Calculations on the (100) surface of Ta-Mn compound Ta5Mn3 in P-4m2 with r2SCAN yield an E_surf of 2.5 J m⁻².

Calculations on the (213) surface of AgAsCu2Te4 in I-4 with r2SCAN+rVV10 yield an E_surf of 0.4 J m⁻².

With r2SCAN, we obtain for the (11-24) surface of Ni2Ge in P63/mmc (no spin) an E_surf of 1.6 J m⁻².

With r2SCAN, we obtain for the (20-3) surface of Pd4AuB in C2/m an E_surf of 1.6 J m⁻².

With r2SCAN, we obtain for the (001) surface of Ag2BaS4Si in I222 an E_surf of 0.4 J m⁻².

With r2SCAN+rVV10, we obtain for the (111) surface of LiMgVO4 in Cmcm an E_surf of 1.1 J m⁻².

Calculations on the (011) surface of TlBiF4 (thallium bismuth fluoride) in P2_1/m with r2SCAN yield an E_surf of 0.3 J m⁻².

Calculations on the (01-15) surface of Sc-Mg-Rh compound ScMg3Rh4 in R-3m with r2SCAN yield an E_surf of 1.9 J m⁻².

Calculations on the (100) surface of CdRh2S4 in Fd-3m (another cut) with r2SCAN (remark: may be polar) yield an E_surf of 1.1 J m⁻².

With r2SCAN+rVV10, we obtain for the (100) surface of Nb-Mo compound NbMo5 in Cmmm an E_surf of 3.3 J m⁻².

With r2SCAN, we obtain for the (130) surface of GeN2Ti4 in Cmcm an E_surf of 1.6 J m⁻².

With r2SCAN, we obtain for the (001) surface of WMoSi4 (tungsten molybdenum silicide) in P4/mmm an E_surf of 2.6 J m⁻².

Calculations on the (010) surface of Dy5Sb2 (dysprosium antimonide) in Cmcm with r2SCAN+rVV10 yield an E_surf of 1.0 J m⁻².

Calculations on the (103) surface of Pd7InAs2 (palladium indium arsenide) in I4/mmm with r2SCAN+rVV10 yield an E_surf of 1.4 J m⁻².

Calculations on the (001) surface of NNdNiSi in P4/nmm (nonmagnetic calculation) with PBEsol yield an E_surf of 1.2 J m⁻².

Calculations on the (11-20) surface of Mg2HgF6 in P-31m with r2SCAN yield an E_surf of 0.7 J m⁻².